| Crystal | Symmetry | Functional | Result |
|---|---|---|---|
| BiBO3 | R3m, No. 160 | r²SCAN+rVV10 | density ρ 7.44 g/cm³; energy relative to the most stable decomposition products 46 meV/atom; atomisation energy per atom 5.44 eV atom⁻¹ |
| Zn3NiTe5 (zinc nickel telluride) | P3, No. 143 | r²SCAN+rVV10 | cell volume per atom 27.1 Å³ per atom |
| Bi2CoTe5 (bismuth cobalt telluride) | C2, No. 5 | r²SCAN+rVV10 | density ρ 7.42 g/cm³; energy relative to the most stable decomposition products 46 meV/atom; atomisation energy per atom 3.02 eV atom⁻¹; DOS at EF 0.14 per eV per atom |
| wurtzite GeSi | P6_3mc, No. 186 | r²SCAN+rVV10 | B0 86 GPa |
| Pb2TiO3 (lead titanium oxide) | P4/mmm, No. 123 | r²SCAN+U+rVV10 | cell volume per atom 17.1 Å³ per atom |
| AuZn2Bi | P21/m | r²SCAN+rVV10 | density ρ 10.87 g/cm³; energy relative to the most stable decomposition products 23 meV/atom; atomisation energy per atom 2.56 eV atom⁻¹; DOS at EF 0.22 per eV per atom |
| intermetallic ThHf2Fe9 | R3m, No. 160 | r²SCAN | largest local moment 3.12 Bohr magnetons; saturation magnetic polarisation Js 1.29 T; spin polarization ratio at the Fermi energy (absolute value) 33 %; lowest energy among non-FM spin configurations, referenced to FM 32 meV per magnetic atom |
| Ga2B (gallium boride) | Im-3, No. 204 | r²SCAN | cell volume per atom 16.1 Å³ per atom |